DFT results

| crystal | space group | method | remark | calculated band gap [eV] |
|---|---|---|---|---|
| BiGaCrO5 | C2/c | HSE06 | - | 0.8 |
| La₂Pd₃AgAs₄ | #115 | r2SCAN | - | 0.0 |
| SrZnF₄ | #14 | HSE06 | - | 7.2 |
| LuCr₄Am₃O₁₂ | #6 | HSE06 | - | 3.0 |
| BaCeV2O8 | P-3m1 | HSE06 | - | 3.7 |
| Nd₃S₂Br₅ | #62 | HSE06 | 4f levels left out | 3.9 |
| ScSeI | #59 | r²SCAN+rVV10 | - | 1.7 |
| HgCdBr₃ | #12 | HSE06 | - | 3.5 |